At the B3LYP level, BaSrZr2O6 [I-42m] shows a calculated band gap of 5.49 eV. At the vdW-DF2 level, Nb4W5 [I4/mmm] (+1.2% uniaxial strain parallel to [110]) shows a calculated band gap of 0.00 eV. At the DFT (PBEsol) level, FeCo4Pt [P6/mmm] shows a net magnetic moment of 1.62 μB/atom. At the DFT (PBEsol) level, Mg2V3O8 [C2/m] shows a volume of 10.2 Å³/atom. According to r²SCAN+D3(BJ), V2CAs2 [R-3m] (+1.5% biaxial strain in the (0001) plane) has a volume of 14.8 Å³/atom. At the TPSSh level, InGaAlSb3 [Cm] (+1.5% uniaxial strain parallel to [001]) shows a calculated smallest direct gap of 0.859 eV. According to DFT-LDA, Ag5GaAs [P4/mmm] has a density of states within about 0.2 eV of the Fermi level of 0.321 states/eV per atom. At the GAM level, NbMoSe4 [Pmmn] (remark: doubtful: it includes the strain energy of another functional's geometry) shows a formation energy of -0.32 eV/atom. According to r2SCAN meta-GGA, Cr2TaMoC4 [Pmm2] (uniaxial ε_[010] = +1.5%, ε⊥ = 0) has a mean distance to the nearest neighbour of 2.102 Å, a shortest distance from Ta to its first shell of neighbours of 2.229 Å and a longest distance from Ta to its first shell of neighbours of 2.255 Å. At the r2SCAN meta-GGA level, strontium pyroniobate [Cmc21] (uniaxial ε_[100] = -3%, ε⊥ = 0) shows a hole mass (harmonic mean over directions) of 2.035 m_e, an energy relative to the unstrained cell of 12.93 meV/atom and a uniaxial stress, positive in tension of -9.588 GPa. According to PBE0, rubidium calcium chloride [P4/mbm] has a calculated smallest direct gap of 7.330 eV. At the rMS-RPBEl level, InCoF6 [R-3] shows a spin polarisation near the Fermi level of -99.99 % and a largest spin moment on one atom of 3.194 μB. At the HSE06 hybrid DFT level, Sc5CuSe6S2 [R3m] ((0001) in-plane biaxial strain of +0.5%) shows a strain normal to the (0001) plane of -0.435 %. At the rVV10 level, Li2ReI6 [P-31m] (remark: not the ground state) shows a bulk modulus of 16 GPa. At the r2SCAN meta-GGA level, RbYbSe2 [R-3m] ((0001) in-plane biaxial strain of +1%) (remark: doubtful: two programs disagree under PBEsol) shows a mean in-plane stress, positive in tension of 0.856 GPa. At the BLYP level, Zr2MoGe6 [C222] shows a formation energy of -0.15 eV/atom. At the OFR2 level, V2Al [I4/mmm] shows a calculated band gap of 0.00 eV. According to r2SCAN meta-GGA, Ba2MnGa2O6 [R-3m] (at 5 GPa) has a calculated band gap of 0.42 eV. At the HSE06+BSE level, C2H6N10O2 [P-1] shows a binding energy of the lowest direct exciton of 1.733 eV, an energy of the lowest bright exciton of 3.402 eV and a refractive index at 589 nm with excitons of 1.897. At the r2SCAN meta-GGA level, Hf3ZrPd4Ge4 [Pm] ((001) in-plane biaxial strain of +0.5%) shows an energy relative to the unstrained cell of 0.744 meV/atom and a mean in-plane stress, positive in tension of 1.404 GPa. According to DFT (PBEsol), paramontroseite vanadium dioxide [Pnma] (-2% uniaxial strain parallel to [001]) has a calculated band gap of 0.00 eV. In the lab, unstrained VO2 (monoclinic, P21/c) shows a band gap of 0.7 eV (low-temperature semiconducting phase). According to MACE-MPA-0 (machine-learned potential), NbWCo4 [F-43m] (remark: without LO-TO splitting) has a highest zone-center phonon frequency of 325 cm-1. According to mBEEF, La5CSe4 [I4] has a volume of 27.1 Å³/atom. At the PET-MAD-S 1.6 (machine-learned potential) level, InB4P2As3 [Imm2] shows an elastic Debye temperature of 572.8 K.